Simulation summary

YRh$_2$Si$_2$ (I4/mmm) was studied in RPBE + Boltzmann transport (remark: the same calculation in r2SCAN missed its lab check), where its phonon-limited resistivity at 373 K (along a) equals 35.3 μΩ cm, its phonon-limited resistivity at 373 K (along c) equals 17.0 μΩ cm and its phonon-limited resistivity at 373 K (averaged over directions) equals 26.0 μΩ cm.